1. Cd4STe3 (Pmm2), Sb substituting for Cd (next to 4 Te), 1 in 16: HSE06 (remark: doubtful: it includes the strain energy of another functional's geometry) energy of substitution 2.84 eV
2. NiRu2Ba3O9 (P-3m1), Re at the Ru position (ReRu), 1 of 4 replaced: r2SCAN+rVV10 (remark: not the ground state) energy of substitution -2.56 eV
3. Hf4AuZn3 (Pmm2), Zr substituting for Hf (next to 2 Au, 6 Hf and 5 Zn), 1 in 16: MACE-MPA-0 (machine-learned potential) energy of substitution -0.11 eV
4. Mn2Fe3Pt3Ni8 (Pm), Ag substituting for Mn (next to 1 Fe, 1 Mn, 8 Ni and 2 Pt), 1 in 4: MACE-MPA-0 (machine-learned potential) energy of substitution 0.94 eV
5. D019 Co3Mo (P63/mmc), Nb at the Mo position (NbMo), 1 of 6 replaced: PBEsol energy of substitution -0.53 eV
6. WCrFeAl (F-43m), Si substituting for Al, 1 in 8: BEEF-vdW (remark: doubtful: it includes the strain energy of another functional's geometry) energy of substitution -0.22 eV
7. Al2BiLaO6 (Imm2), Ti at the Bi position (TiBi), 1 of 4 replaced: BEEF-vdW energy of substitution -2.61 eV
8. NiTi2 (Fd-3m), Mg at the Ti position (MgTi) (14-fold site), 1 of 16 replaced: r2SCAN energy of substitution 0.21 eV